Simulation summary

Calculations on CsYTiNbO6F in P21 with HSE06 yield a magnetic moment per atom of 0.0 Bohr magnetons per atom. Calculations on La2S3 in Ia-3 with r2SCAN+rVV10 yield a magnetic moment per atom of 0.0 Bohr magnetons per atom. With r²SCAN, we obtain for Hf$_{4}$Au$_{3}$Na$_{5}$O$_{12}$ in P$\bar{6}$2m, #189 a magnetic moment per atom of 0.0 Bohr magnetons per atom. With r²SCAN, we obtain for Co$_{3}$Fe in Pm$\bar{3}$m, #221 a magnetic moment per atom of 2.0 Bohr magnetons per atom. Calculations on NbInF$_{8}$ in P1, #1 with r2SCAN+rVV10 yield a magnetic moment per atom of 0.0 Bohr magnetons per atom. With r²SCAN, we obtain for PdCaO$_{3}$ in Pnma, #62 a magnetic moment per atom of 0.0 Bohr magnetons per atom. With r²SCAN, we obtain for CaSc4O6 in C2/m a magnetic moment per atom of 0.0 Bohr magnetons per atom. Calculations on Nb$_{4}$TiHf$_{2}$C$_{5}$ in P3m1, #156 with r²SCAN yield a magnetic moment per atom of 0.0 Bohr magnetons per atom. Calculations on ZnMnB$_{2}$O$_{6}$ in R$\bar{3}$, #148 with r2SCAN+rVV10 yield a magnetic moment per atom of 0.0 Bohr magnetons per atom. With r²SCAN, we obtain for eta-phase Co$_{3}$W$_{3}$C a magnetic moment per atom of 0.7 Bohr magnetons per atom. Calculations on Ga$_{2}$W$_{4}$C$_{3}$ in P$\bar{6}$m2, #187 with r²SCAN yield a magnetic moment per atom of 0.0 Bohr magnetons per atom. Calculations on MgCs$_{2}$GeTe$_{2}$Se$_{2}$ in C2, #5 with HSE06+D3 yield a magnetic moment per atom of 0.0 Bohr magnetons per atom. With r²SCAN, we obtain for Pd$_{15}$La$_{4}$Na in R$\bar{3}$m, #166 a magnetic moment per atom of 0.0 Bohr magnetons per atom. Calculations on Be$_{2}$ZnO$_{3}$ in Imm2, #44 with r2SCAN+rVV10 yield a magnetic moment per atom of 0.0 Bohr magnetons per atom. With HSE06, we obtain for Ga$_{2}$Ni$_{2}$Mg in P$\bar{3}$m1, #164 a magnetic moment per atom of 0.0 Bohr magnetons per atom. Calculations on Sc2Nb3Si4 in Pnma with r²SCAN yield a magnetic moment per atom of 0.0 Bohr magnetons per atom. Calculations on AgBiSe$_{2}$ (silver bismuth selenide) in Fd$\bar{3}$m, #227 with r²SCAN yield a magnetic moment per atom of 0.0 Bohr magnetons per atom. Calculations on La$_{3}$Ba$_{2}$AsSe$_{2}$S$_{2}$ in I4/mmm, #139 with r²SCAN yield a magnetic moment per atom of 0.0 Bohr magnetons per atom. With HSE06, we obtain for hexagonal lithium peroxide a magnetic moment per atom of 0.0 Bohr magnetons per atom. Calculations on ScGe2 in Cmcm with r2SCAN+rVV10 yield a magnetic moment per atom of 0.0 Bohr magnetons per atom. With r2SCAN+U, we obtain for NiMg$_{2}$O$_{3}$ in P6$_{3}$/mmc, #194 (remark: the magnetic order is undecided) a magnetic moment per atom of 0.3 Bohr magnetons per atom. With HSE06, we obtain for USrBa$_{2}$O$_{6}$ in Fm$\bar{3}$m, #225 a magnetic moment per atom of 0.0 Bohr magnetons per atom. With r²SCAN, we obtain for Cu$_{3}$Y$_{2}$La$_{4}$P$_{3}$O$_{6}$ in Cmcm, #63 a magnetic moment per atom of 0.0 Bohr magnetons per atom. With r2SCAN+rVV10, we obtain for Cs2In2Sb3 in C2/m a magnetic moment per atom of 0.0 Bohr magnetons per atom. Calculations on LiCoV$_{4}$O$_{8}$ in F$\bar{4}$3m with r²SCAN yield a magnetic moment per atom of 0.3 Bohr magnetons per atom. With r²SCAN, we obtain for AlTaY$_{2}$C$_{2}$ in P6$_{3}$/mmc, #194 a magnetic moment per atom of 0.0 Bohr magnetons per atom. With r²SCAN, we obtain for Na$_{6}$WO$_{8}$ in Fd$\bar{3}$m, #227 a magnetic moment per atom of 0.0 Bohr magnetons per atom. With r2SCAN+U, we obtain for Cu$_{31}$YCa$_{16}$O$_{64}$ in P1, #1 a magnetic moment per atom of 0.0 Bohr magnetons per atom. With r²SCAN, we obtain for Y2Zr7P10 in C2/m a magnetic moment per atom of 0.0 Bohr magnetons per atom. Calculations on V$_{9}$SnO$_{25}$ in P$\bar{1}$, #2 with r2SCAN+U (remark: the magnetic order is undecided) yield a magnetic moment per atom of 0.0 Bohr magnetons per atom. Calculations on Na2BaBi3TcO13 in R3 with vdW-DF-cx yield a magnetic moment per atom of 0.0 Bohr magnetons per atom. With r²SCAN, we obtain for Zr$_{4}$Sc$_{11}$SrN$_{16}$ in I4/mmm, #139 a magnetic moment per atom of 0.0 Bohr magnetons per atom.